Calculated properties

Crystal & Symmetry & System & Functional & Result \\
\hline
W2Mo & Cmcm & - & vdW-DF2 & density of states within about 0.2 eV of the Fermi level 0.518 states/eV per atom \\
M-type GdTaO4(110) & C2/c & 4.8 Å thick layer & N12 & net moment 1.17 μB/atom \\